At the r2SCAN level, TiW4B6(001) (Cmmm) (TiW2B2-terminated, with W2B4 beneath) shows a WF of 4.64 eV.
At the r2SCAN level, GdIr2(100) (Fd-3m) (terminated by 2 Ir, with Gd beneath) shows a WF of 4.65 eV.